r2SCAN run on B20 RhSi in P213 finished: states at the Fermi level per eV per atom of its element (Rh 4d) = 0.15, states at the Fermi level per eV per atom of its element (Si 3p) = 0.058
r2SCAN+rVV10 run on Sn5Te6 in R-3m finished: states at the Fermi level per eV per atom of its element (Sn 5s) = 0.22, states at the Fermi level per eV per atom of its element (Sn 5p) = 0.12, states at the Fermi level per eV per atom of its element (Te 5s) = 0.013, states at the Fermi level per eV per atom of its element (Te 5p) = 0.46
r2SCAN run on Au6SrGe in R-3m finished: states at the Fermi level per eV per atom of its element (Sr 4d) = 0.28, states at the Fermi level per eV per atom of its element (Au 5d) = 0.083, states at the Fermi level per eV per atom of its element (Ge 4s) = 0.091, states at the Fermi level per eV per atom of its element (Ge 4p) = 0.62
r2SCAN+rVV10 run on Cu2Bi2LaO4S2 in I4/mmm finished: states at the Fermi level per eV per atom of its element (S 3p) = 1.04
r2SCAN run on InPtNiMn in F-43m finished: states at the Fermi level per eV per atom of its element (Mn 3d) = 0.26, states at the Fermi level per eV per atom of its element (Ni 3d) = 1.12, states at the Fermi level per eV per atom of its element (Pt 5d) = 0.37, states at the Fermi level per eV per atom of its element (In 5s) = 0.066, states at the Fermi level per eV per atom of its element (In 5p) = 0.38
r2SCAN run on Rh3V13 in Amm2 finished: states at the Fermi level per eV per atom of its element (V 3d) = 0.63, states at the Fermi level per eV per atom of its element (Rh 4d) = 0.36
r2SCAN run on Pt7Ni5 in C2 finished: states at the Fermi level per eV per atom of its element (Ni 3d) = 1.25, states at the Fermi level per eV per atom of its element (Pt 5d) = 0.78
r2SCAN run on Pd3Ti2Zr in P4/mmm finished: states at the Fermi level per eV per atom of its element (Zr 4d) = 0.99, states at the Fermi level per eV per atom of its element (Ti 3d) = 1.27, states at the Fermi level per eV per atom of its element (Pd 4d) = 0.29
r2SCAN run on BaRh4Sn6 in I-42m finished: states at the Fermi level per eV per atom of its element (Ba 5d) = 0.19, states at the Fermi level per eV per atom of its element (Rh 4d) = 0.37, states at the Fermi level per eV per atom of its element (Sn 5s) = 0.022, states at the Fermi level per eV per atom of its element (Sn 5p) = 0.22
r2SCAN run on InZn4Pd3La2 in P-4m2 finished: states at the Fermi level per eV per atom of its element (La 5d) = 1.04, states at the Fermi level per eV per atom of its element (La 4f) = 0.12, states at the Fermi level per eV per atom of its element (Pd 4d) = 0.17, states at the Fermi level per eV per atom of its element (Zn 3d) = 0.009, states at the Fermi level per eV per atom of its element (In 5s) = 0.089, states at the Fermi level per eV per atom of its element (In 5p) = 0.78
r2SCAN run on Au2SbSe in Cm finished: states at the Fermi level per eV per atom of its element (Au 5d) = 0.089, states at the Fermi level per eV per atom of its element (Sb 5s) = 0.034, states at the Fermi level per eV per atom of its element (Sb 5p) = 0.36, states at the Fermi level per eV per atom of its element (Se 4p) = 0.37
r2SCAN run on InCu2Mg8 in C2/m finished: states at the Fermi level per eV per atom of its element (Cu 3d) = 0.039, states at the Fermi level per eV per atom of its element (In 5s) = 0.070, states at the Fermi level per eV per atom of its element (In 5p) = 0.54